Calculations on an In atom (bonded to 6 O; to 5 O without the defect; 3.08 Å from the defect) at an O vacancy (charge +2; the missing O was bonded to 1 In and 2 Ga; nearest metals Ga at 2.3 Å, In at 2.5 Å, Ga at 2.6 Å, In at 3.1 Å and In at 3.6 Å) in amorphous 2:1:1 indium-gallium-zinc oxide with LAK on r2SCAN geometries (remark: such values missed their lab check, which had only other elements; a learned potential made the glass) yield a QCC C_Q for In-115 of 246 MHz.

Calculations on an In atom (bonded to 6 O; 3.07 Å from the defect) at an O vacancy holding two H (charge +2; as one H on metal and a hydroxyl; the missing O was bonded to 2 In and 2 Ga; nearest metals Ga at 1.8 Å, In at 2.0 Å, Ga at 2.4 Å, In at 2.6 Å and In at 3.7 Å) in a-InGaZnO4 model prepared by cooling at 270 K/ps with LAK on r2SCAN geometries (remark: such values missed their lab check, which had only other elements; a learned potential made the glass) yield a QCC C_Q for In-115 of 236 MHz.

Calculations on an In atom (bonded to 6 O at 2.08 to 2.30 Å) in amorphous In-Zn-O with In:Zn = 1:1 (defect-free, quenched sample 3) with LAK on r2SCAN geometries (remark: such values missed their lab check, which had only other elements; a learned potential made the glass) yield a QCC C_Q for In-115 of -191 MHz.

With HSE06 on r2SCAN geometries, we obtain for an In atom (bonded to 5 O; 3.87 Å from the defect) at interstitial H (charge -1; as a hydroxyl; nearest metals In at 2.7 Å, In at 2.7 Å, In at 2.7 Å, In at 2.8 Å and In at 2.9 Å) in amorphous In-Ga-O with In:Ga = 3:1 (remark: such values missed their lab check, which had only other elements; a learned potential made the glass; it may ionize in a larger cell; metals trap two of the electrons, and in HSE06 such forms are almost never as stable as charge +1) a QCC C_Q for In-115 of -149 MHz.

With r2SCAN with semicore states, we obtain for an In atom (bonded to 4 O at 2.02 to 2.09 Å) in amorphous 4:1:1 indium-gallium-zinc oxide (defect-free, quenched sample 4) (remark: such values missed their lab check, which had only other elements; a learned potential made the glass) a QCC C_Q for In-115 of -160 MHz.